[PET-MAD-S 1.6+D3(BJ) (machine-learned potential)] In3AlBr12 [C2], +2.4% biaxial strain in the (100) plane, other dimensions held: elastic strain energy = 5.971 meV atom⁻¹, average in-plane stress (tensile positive) = 1.260 GPa
[rev-vdW-DF2] ZrSn3Se8 [P-3m1], +3.38% shear strain between [11-20] and [0001]: elastic strain energy = 0.823 meV atom⁻¹, shear stress = 0.316 GPa
[GGA-PBEsol] rhombohedral Bi [R-3m], +0.75% shear strain between [1-100] and [11-20]: elastic strain energy = 0.125 meV atom⁻¹, shear stress = 0.169 GPa
[rigid-ion Morse (force field)] Ti3Sr2BaO9 [P4/mmm], +1% biaxial strain in the (100) plane, other dimensions held: elastic strain energy = 2.741 meV atom⁻¹, average in-plane stress (tensile positive) = 3.471 GPa
[MACE-MPA-0 (machine-learned potential)] AgYSrSe3 [Cmcm], +0.5% biaxial strain in the (100) plane: elastic strain energy = 0.326 meV atom⁻¹, average in-plane stress (tensile positive) = 0.397 GPa
[GGA-PBEsol] Ag2Te2Se [C2/m], -4.5% biaxial strain in the (001) plane, other dimensions held (remark: doubtful): elastic strain energy = 44.91 meV atom⁻¹
[GGA-PBEsol] ZrTaRu2 [P4/mmm], +2.4% uniaxial strain along [100] (remark: doubtful): elastic strain energy = 5.494 meV atom⁻¹
[LDA] Na2O [Fd-3m], +2% biaxial strain in the (111) plane, other dimensions held: elastic strain energy = 3.714 meV atom⁻¹, average in-plane stress (tensile positive) = 0.734 GPa
[EAM (force field)] Co3PtCu4 [P2/m], +1.6% biaxial strain in the (001) plane, other dimensions held: elastic strain energy = 5.233 meV atom⁻¹, average in-plane stress (tensile positive) = 4.281 GPa
[N12] Hg4SSe2Te [R3m], -1.5% biaxial strain in the (10-10) plane: elastic strain energy = 2.782 meV atom⁻¹, average in-plane stress (tensile positive) = -0.978 GPa
[EAM (force field)] MoWCo4Ni2 [Cmmm], +2.4% biaxial strain in the (010) plane, other dimensions held (remark: doubtful: it relaxed to a cell whose proportions differ from the given one's by over 8%): elastic strain energy = 14.11 meV atom⁻¹, average in-plane stress (tensile positive) = 7.206 GPa
[PET-MAD-S 1.6 (machine-learned potential)] Fe2Nb2Sc2SiGe3 [Cm], +0.75% biaxial strain in the (100) plane: elastic strain energy = 1.288 meV atom⁻¹, average in-plane stress (tensile positive) = 1.711 GPa
[SevenNet-0 (machine-learned potential)] Y2TaCo2 [Immm], +3% biaxial strain in the (001) plane: elastic strain energy = 6.949 meV atom⁻¹, average in-plane stress (tensile positive) = 1.502 GPa
[PET-OMAD-S (machine-learned potential)] In2Si2O7 [Fd-3m], +5.4% shear strain between [001] and [110]: elastic strain energy = 7.041 meV atom⁻¹, shear stress = 4.366 GPa
[PET-MAD-S 1.6 (machine-learned potential)] VTi2ZrC4 [C2/m], -3.6% biaxial strain in the (001) plane, other dimensions held: elastic strain energy = 56.38 meV atom⁻¹, average in-plane stress (tensile positive) = -26.02 GPa
[EAM (force field)] Al2Cu3Co3 [Amm2], -0.75% biaxial strain in the (001) plane: elastic strain energy = 0.602 meV atom⁻¹, average in-plane stress (tensile positive) = -1.034 GPa
[rev-vdW-DF2] Sn2HfF8 [C2/m], +1.5% biaxial strain in the (001) plane: elastic strain energy = 1.109 meV atom⁻¹, average in-plane stress (tensile positive) = 0.888 GPa
[SG4] Ga3InSb2As2 [P3m1], +2.4% uniaxial strain along [1-100]: elastic strain energy = 3.594 meV atom⁻¹, longitudinal stress in uniaxial tension (+) or compression (−) = 1.776 GPa
[rigid-ion Morse (force field)] wadsleyite-type Zn2SiO4, -1.2% biaxial strain in the (100) plane: elastic strain energy = 3.135 meV atom⁻¹, average in-plane stress (tensile positive) = -4.469 GPa
[PET-OMAD-S (machine-learned potential)] SnAgSb [P3m1], +1% biaxial strain in the (0001) plane: elastic strain energy = 0.190 meV atom⁻¹, average in-plane stress (tensile positive) = 0.119 GPa
[PET-OMAD-S (machine-learned potential)] CuCsF6 [R-3], +1% biaxial strain in the (10-10) plane: elastic strain energy = 0.308 meV atom⁻¹, average in-plane stress (tensile positive) = 0.291 GPa
[PET-OMAD-S (machine-learned potential)] RhVTi [P2/c], +1.5% biaxial strain in the (001) plane: elastic strain energy = 4.797 meV atom⁻¹, average in-plane stress (tensile positive) = 3.670 GPa
[SG4] Ca2Au5Al2 [P4/mmm], +0.5% biaxial strain in the (100) plane: elastic strain energy = 0.301 meV atom⁻¹, average in-plane stress (tensile positive) = 0.410 GPa
[PET-OMat-S+D3(BJ) (machine-learned potential)] SnHf2S5Se [P3m1], -1.5% biaxial strain in the (0001) plane: elastic strain energy = 5.132 meV atom⁻¹, average in-plane stress (tensile positive) = -2.468 GPa
[Stillinger-Weber (force field)] CdHg3S4 [R3m], +2.4% uniaxial strain along [11-20]: elastic strain energy = 3.392 meV atom⁻¹, longitudinal stress in uniaxial tension (+) or compression (−) = 1.798 GPa
[PET-MAD-S 1.6+D3(BJ) (machine-learned potential)] LaFCl2 [R3m], +1.5% uniaxial strain along [1-100]: elastic strain energy = 1.243 meV atom⁻¹, longitudinal stress in uniaxial tension (+) or compression (−) = 1.136 GPa
[rev-vdW-DF2] GeI3 [R-3], +1.5% biaxial strain in the (10-10) plane: elastic strain energy = 0.915 meV atom⁻¹, average in-plane stress (tensile positive) = 0.233 GPa
[TM] UFe2Si2 [I4/mmm], +1.5% biaxial strain in the (001) plane (remark: doubtful): elastic strain energy = 3.382 meV atom⁻¹, average in-plane stress (tensile positive) = 3.895 GPa
[EAM (force field)] CuPt3Co3 [Cm], +4.5% shear strain between [001] and [010]: elastic strain energy = 6.767 meV atom⁻¹, shear stress = 3.849 GPa
[r2SCAN+D3(BJ)] Sn3Hf2Se10 [C2/m], +1.5% biaxial strain in the (001) plane: elastic strain energy = 2.549 meV atom⁻¹, average in-plane stress (tensile positive) = 1.064 GPa
[TPSS] Mg6Si2NF [Fm-3m], +1.6% biaxial strain in the (111) plane: elastic strain energy = 3.453 meV atom⁻¹, average in-plane stress (tensile positive) = 2.225 GPa
[PET-OMAD-S (machine-learned potential)] Ta2WGe2 [P4/mbm], +3% biaxial strain in the (001) plane: elastic strain energy = 22.65 meV atom⁻¹, average in-plane stress (tensile positive) = 7.158 GPa